Within DFT (r2SCAN), a Ge4 Nb1 Ti1(1 1 0) slab (space group F222, No. 22) (4.3 Å film) is found to have an average DOS within approximately ±0.2 eV of the Fermi level of 0.514 states/eV per atom. Ge2 Ni1 Pt1 (space group Pmn2_1, No. 31) was studied in DFT (PBE), where its average DOS within approximately ±0.2 eV of the Fermi level equals 0.318 states/eV per atom. Li1 Ni1 O1 S1 (space group R3m, No. 160) was studied in DFT (PBEsol), where its average DOS within approximately ±0.2 eV of the Fermi level equals 0.588 states/eV per atom and its average electron speed at the Fermi level equals 2.736 10⁵ m/s. A (111)-cut slab of Ir1 Si2 (about 10 Å thick) was studied in DFT-LDA, where its average DOS within approximately ±0.2 eV of the Fermi level equals 0.631 states/eV per atom. Within DFT (PBEsol), D022 NbPd3 is found to have an average DOS within approximately ±0.2 eV of the Fermi level of 0.464 states/eV per atom and an average electron speed at the Fermi level of 4.589 10⁵ m/s. a Cu2 Ti1(0 0 1) slab (space group Cmcm, No. 63) (10.9 Å film) was studied in DFT (PBEsol), where its average DOS within approximately ±0.2 eV of the Fermi level equals 0.714 states/eV per atom. Within DFT (PBEsol), a Co1 Cu1 Sn2(10-10) slab (space group P-3m1, No. 164) (10.3 Å film) is found to have an average DOS within approximately ±0.2 eV of the Fermi level of 0.733 states/eV per atom. Within DFT (PBEsol), a Ru2 Ta1 Ti1(1 1 0) slab (space group P4/mmm, No. 123) (4.4 Å film) is found to have an average DOS within approximately ±0.2 eV of the Fermi level of 0.793 states/eV per atom.